amorphous InGaZnO4 of low density (5.24 g/cm³), O atom (bonded to 2 In and 1 Zn; 4.00 Å from the defect) at interstitial H (charge +1; as a hydroxyl; nearest metals Ga at 2.4 Å, Ga at 2.6 Å, In at 2.8 Å, In at 3.1 Å and Zn at 3.3 Å)
functional: DFT (r2SCAN)
remark: not checked against measurements; a learned potential made the glass; includes a lasting rearrangement of the glass; without the cell's charged background, about 0.2 eV higher per unit of positive charge; with the core hole its sign may differ
initial-state O 1s core-level binding energy shift relative to the O average in the defect-free film: -0.49 eV
O 1s binding energy shift in the initial-state approximation, relative to the same atom without the defect: -0.02 eV

wurtzite ZnO(10-10) hydroxylated to 3.0 terminal and 3.0 bridging OH plus 3.0 adsorbed H2O per nm², Hf atom (in C9H24HfN3; bonded to 3 N, and to 2 O of the surface) of the adsorbed product of the step O-H* + Hf(NEtMe)4 → O-Hf(NEtMe)3* + HNEtMe, at a coverage of 0.75/nm²
functional: r2SCAN ΔSCF on r2SCAN+rVV10 geometries
remark: its lab check passed, but had no case like this; its calibration, in a metal, may not carry over; the product may have lower forms; less sure for a transition metal in a compound
binding energy Eb of the hafnium 4f7/2 level with respect to the vacuum level of the surface without adsorbates (calibrated to one measured line): 19.89 eV

Mg in place of Hf at the 180° domain wall on (100) in polar orthorhombic (Pca21) HfO2, with the tetragonal pattern reversed and the polar layers in register, charge -2, defect at (0, 0, 0) of the non-polar parent's cell, one defect per 51 Å² of wall
functional: PBEsol on r2SCAN+rVV10 geometries
remark: not checked against measurements; uncorrected for its images' field, which can attract the wall
defect-to-DW binding energy (positive means attraction): 0.290 eV
absolute domain-to-domain energy difference of the defect: 0.001 eV

atomic I adsorbed on Ru(0001) precovered with 6.9 Cl per nm², 1.02 nm² cell
functional: rev-vdW-DF2
total net Bader charge summed over the adsorbate atoms: -0.09 e
change in surface work function after adsorption: -0.17 eV
wavenumber of the stiffest harmonic adsorbate mode: 131 cm⁻¹

α-Al2O3(0001) after hydroxylation, with 5.1 OH/nm² in terminal and 5.1 OH/nm² in bridging positions, O atom (bonded to H and C, and to Al of the surface; donating an H bond to O) of intact adsorbed EtOH, at a coverage of 0.73/nm²
functional: r2SCAN ΔSCF on r2SCAN+rVV10 geometries
remark: a bond of the surface opens
binding energy Eb of the oxygen 1s level with respect to the vacuum level of the surface without adsorbates (calibrated to one measured line): 539.95 eV
XPS chemical shift of O 1s from the substrate component: 3.43 eV
initial-state O 1s chemical shift referenced to the substrate signal: 2.66 eV
final-state contribution to the O 1s core-level shift relative to the substrate peak: 0.77 eV

a rearranged form of amorphous HfO2 with F, after adsorbing 5.0 HF per nm², 1.20 nm² cell
functional: HSE06//r2SCAN+rVV10
remark: a rebuilt layer, which a real surface needn't reach; one patch of a glass that a learned potential made
vacuum potential energy step change from the unmodified surface, relative to the deep-slab potential: -0.28 eV

Br adsorbed on clean InP(110), coverage 2.7 nm⁻², removal of one surface atom as InBr(g), 1.47 nm² surface cell
functional: rev-vdW-DF2//r2SCAN+rVV10
remark: not checked against measurements; a rebuilt layer, which a real surface needn't reach; an upper bound
removal energy of the most easily removed site found, with surface species providing any ligands: 2.07 eV

ferroelectric LiNbO3 in R3c, Mn_Li center
functional: DFT (r2SCAN)
remark: this charge state isn't settled
nearest-neighbor Mn-O distance (charge state 0): 2.04 Å
distance of the Mn atom from the lattice site, charge 0: 0.03 Å
nearest-neighbor Mn-O distance (charge state -2): 2.03 Å
distance of the Mn atom from the lattice site, charge -2: 0.04 Å

monoclinic Al7BN8 in Cm, vanadium-for-B substitution, alloy with an ordered atomic arrangement
functional: r2SCAN with HSE06 band edges
remark: this method missed its lab check
maximum stable charge state, q_max: 2 e
lower end of the stable charge-state range: -1 e

CdSe:In (wurtzite, P63mc) with In_Cd on 6.25% of the Cd sublattice, 1.1×10²¹ cm⁻³, neutral dopants in a periodic supercell, lattice constants fixed at the undoped r2SCAN+rVV10 values, without SOC
functional: TASK on r2SCAN geometries
remark: not checked against measurements
Fermi energy referenced to the CBM (RBA, dopant-free host, same electron density): 1.351 eV
Fermi-level DOS of the undoped crystal in the rigid-band approximation (RBA) at the same electron density n: 2.2e+21 per eV per cm³

a-C:H (36 at.% H, C96H54), reaction C-C + HBr → C-Br + H-C of one molecule with one C-C bond, at one 1.58 Å bond picked for a low transition state, with the attacked C bonded to 1 H and 2 C, and the leaving C to 4 C at angles of 91°, 113° and 133° to the bond
functional: PBE0-D3(BJ) on r2SCAN+rVV10 geometries
remark: not checked against measurements; the glass is a bond-switching model
energy of the unreacted molecule adjacent to the bond vs. the isolated molecule and guest-free glass: -0.51 eV

AlN, (Y_Al + Be_Al) complex, charge 0, spin 1/2, about C1 symmetry, nucleus: Al with 4 N at 1.84 to 1.94 Å, 1.94 Å from the atom with the most spin
functional: r2SCAN on HSE06 geometries
²⁷Al nuclear quadrupole coupling constant (NQCC): 7.40 MHz
N↑ − N↓ in the atom's Voronoi cell: -0.001 electrons

dissociation CH2CO* → CH2* + CO* on the Si-terminated RhSi(011) surface (MnP structure, axis setting b < a < c) precovered with 15.2 Si atoms per nm², surface cell area 1.58 nm²
functional: r2SCAN+rVV10//rev-vdW-DF2
remark: the same calculation in rev-vdW-DF2 missed its lab check on clean surfaces' barriers; an adsorbed state may be short-lived; the surface itself rearranges
reverse activation barrier from the separately adsorbed products: 1.70 eV

clean anatase TiO2(101), C atom (bonded to 3 H and C) of intact adsorbed BuSH, at a coverage of 0.86/nm²
functional: PBEsol ΔSCF on r2SCAN+rVV10 geometries
remark: its lab check passed, but had no case like this
binding energy Eb of the carbon 1s level with respect to the vacuum level of the surface without adsorbates (calibrated to one measured line): 290.06 eV

A-La2O3, Ni_La center, spin state with total moment 3 μB for defect charge 0 and 2 μB for defect charge -1
functional: hybrid DFT (HSE06)
remark: the carrier changes its orbital on the way; such barriers missed their lab check, and real ones can be far lower
electron capture barrier from Marcus theory (initial charge state 0): 0.95 eV

ordered Hf0.5Zr0.5O2 in Pc, O_i center, total magnetic moment 0 μB for q = +2 and 1 μB for q = +1, metastable configuration at q = +1
functional: hybrid DFT (HSE06)
remark: one charge is never the lowest (negative U); the carrier changes its orbital on the way; the host also self-traps holes; such barriers missed their lab check, and real ones can be far lower
classical barrier to hole trapping by the defect in charge state +1, from configuration-coordinate curves: 0.21 eV

bare MgO(100), etch step SF4(g) → F (on 1 Mg) + SF3 (on 2 Mg and 1 O), with the surface's Mg-O parted (SF4 breaking its S-F bond), 1.41 nm² cell
functional: r2SCAN+rVV10
energy of the highest occupied state of the initial slab, referenced to vacuum: -5.46 eV
lowest unoccupied orbital energy of the initial slab on the absolute vacuum scale: -1.39 eV
change in the slab's outward dipole per simulation cell from the unreacted surface to the products before desorption: -0.75 e Å

α-cristobalite SiO2(101) with 4.9 single silanols per nm², reaction O-SiH2(NHtBu)* + iPrOH → O-SiH2(OiPr)* + tBuNH2 (co-reactant's ligand exchange; following O-H* + SiH2(NHtBu)2 → O-SiH2(NHtBu)* + tBuNH2; the grafted Si is bonded to one O of the surface), 1.63 nm² cell
functional: HSE06-D3(BJ)//r2SCAN+rVV10
remark: not checked against measurements
E_ads before reaction (negative = bound): -0.89 eV
energy of the separated products relative to the separated reactants: -0.11 eV
net energy change from isolated reactants to isolated products at the most favorable site examined: -0.28 eV

zinc-blende Si0.5Ge0.5, Fe_Si center, an ordered alloy, charge -1, spin 5/2, about Td symmetry, nucleus: Si with 4 Ge at 2.39 to 2.40 Å, 3.93 Å from the atom with the most spin, mean of 12 alike
functional: DD-PBE0 on HSE06 geometries
remark: the ground state is unsure
N↑ − N↓ in the atom's Voronoi cell: 0.033 electrons

fluorinated rutile GeO2(110), with 5.6 terminal F and 5.6 bridging F per nm², etch step *GeF + HF(g) → *GeF-F + H (on 1 O) (HF splitting its H-F bond), 1.07 nm² cell
functional: rev-vdW-DF2//r2SCAN+rVV10
remark: not checked against measurements; sensitive to the slab's thickness
E_ads of the reactant (negative if bound): -0.26 eV

Si diffusion along the coincidence interface of Rh(111) with β-Si3N4(0001), matched at 25:3 surface cells, rotated by 30°, Si3N4 strained by 2% and 2%
functional: DFT (r2SCAN)
remark: this method missed its lab check; an idealized interface
segregation energy relative to the most stable site in bulk Rh (negative = favourable): -0.87 eV

Al on the Si site at the (114)[1-10] symmetric tilt grain boundary in C11b MoSi2, solute swapped for a Si atom 3.0 Å from the plane of the boundary, one per 0.81 nm² of boundary area
functional: DFT (r2SCAN)
remark: not checked against measurements
energy of the segregated solute minus that of the solute on a substitutional site in bulk MoSi2: -0.01 eV

amorphous Ga2O3, O atom (bonded to 3 Ga; 2.74 Å from the defect) at an O vacancy (charge +2; the missing O was bonded to 3 Ga; nearest metals Ga at 2.1 Å, Ga at 2.2 Å, Ga at 3.0 Å, Ga at 3.1 Å and Ga at 3.3 Å)
functional: DFT (r2SCAN)
remark: not checked against measurements; a learned potential made the glass; without the cell's charged background, about 0.2 eV higher per unit of positive charge; with the core hole its sign may differ
initial-state O 1s core-level binding energy shift relative to the O average in the defect-free film: 0.62 eV
O 1s binding energy shift in the initial-state approximation, relative to the same atom without the defect: 0.16 eV

cation–anion codoped Pca2₁ Hf0.5Zr0.5O2 (Sc on 3.12% of cation sites, F on 1.56% of anion sites), σ = 0, single SQS configuration, Zr16Hf15ScO63F
functional: DFT (r2SCAN)
remark: not checked against measurements
Hill bulk modulus, BH: 212 GPa
G_VRH: 111 GPa

GaAs, (Va_Ga + Be_Ga) complex, total magnetic moment 0 μB for q = 0 and 1 μB for q = -1, metastable configuration at q = -1
functional: HISS
remark: the same atoms are lower as another defect; the spin is unsure; may be a broken-symmetry spin state
generalized coordinate change ΔQ, charge states 0/-1: 3.86 amu^½ Å
largest single-atom relaxation between charge states 0 and -1: 0.28 Å

H-precovered (17.6 atoms/nm²), Si-terminated C54-TiSi2(111) with adsorbed Ti(CH3)Cl3, surface cell area 1.36 nm²
functional: rev-vdW-DF2
remark: the surface itself rearranges; the layer rearranges into a higher form than its reference, and a lower one may exist; it may split as it lands; the layer has a lower arrangement that the search missed; the search may have missed a lower arrangement of the layer; may include a further rebuilding of the surface
minimum bond length from adsorbed-species titanium to surface silicon: 2.47 Å
shortest titanium-titanium bond from adsorbate to surface: 3.05 Å
minimum bond length from adsorbed-species carbon to surface silicon: 1.97 Å
minimum bond length from adsorbed-species chlorine to surface titanium: 2.48 Å
Ti–C bond length in the adsorbate: 2.51 Å
longest carbon-hydrogen bond length in the adsorbate: 1.11 Å

H/Ge(001)-(2×1), H-covered everywhere but the reaction site, reaction SiHCl3(g) → SiCl3* + H* (dissociative adsorption; SiCl3 goes to the Sn atom and H to the Ge atom) at the two atoms of one dimer (bare Ge and bare Sn), 2.56 nm² surface cell
functional: HSE06-D3(BJ)//r2SCAN+rVV10 with a ωB97M-V cluster correction
remark: r2SCAN+rVV10 missed its lab check on barriers
Ea from the adsorbed state: 1.11 eV
transition-state energy relative to the separated reactants: 0.51 eV
energy barrier of the reverse step: 2.23 eV
Ea,overall (largest energy increase from any state to a later one): 1.11 eV

pristine platinum (111) substrate, Cl atom (bonded to Hf) of intact adsorbed HfCl4, at a coverage of 0.94/nm²
functional: RPBE ΔSCF on r2SCAN+rVV10 geometries
remark: not checked against measurements; a charge-transfer final state, so the main line may lie higher
Cl 2p3/2 BE shift (after adding the work function of the surface without adsorbates, reference: Cl attached to Hf in HfCl4 vapor): -2.38 eV

tetragonal (P42/nmc) HfO2 with Si on 6.25% of the cation sites and Ti on 6.25% of the cation sites, stress-free, one quasi-random Hf28Si2Ti2O64 cell
functional: DFT (LDA)
remark: not checked against measurements; the tetragonal cell is distorted, and is tetragonal only on average
min(apc, bpc, cpc): 4.965 Å
second-longest pseudocubic lattice parameter: 4.978 Å
long-axis lattice parameter of the pseudocubic cell: 5.142 Å

an O vacancy near the interface of SiO2 on the polar faces of 4H-SiC, 3.1 Å into the amorphous SiO2 from interface 1, the Si face, (0001), of 4H-SiC against SiO2
functional: TASK
remark: one site in one model; a metastable level in HSE06; the same calculation in HSE06 missed its lab check
thermodynamic transition level ε(+2/+1) relative to the 4H-SiC valence band maximum: 0.73 eV

Ga_1 on Ir(111)
functional: transition-state theory on r2SCAN+rVV10
remark: this method missed its lab check on barriers
rate constant k_hop(25 °C) per path, easiest direction: 7.1e+09 s⁻¹
rate constant k_hop(100 °C) per path, easiest direction: 2.3e+10 s⁻¹
rate constant k_hop(250 °C) per path, easiest direction: 8.8e+10 s⁻¹

a Si dangling bond (backed by three C) with added Cl near the interface of Al2O3 on 4H-SiC(0001), 0.9 Å into the 4H-SiC from interface 1, the Si face, (0001), of 4H-SiC against Al2O3
functional: DFT (r2SCAN)
remark: one site in one model; the site was built around H, so may be tight; a lower structure may be missing; not checked against measurements
passivation energy E_pass vs. Cl2 molecules at EF = Ev + Eg/2 of 4H-SiC (exothermic if negative): -1.48 eV
reaction energy of passivation by HCl with 1/2 H2 released (negative if exothermic), EF at mid-gap of 4H-SiC: -0.51 eV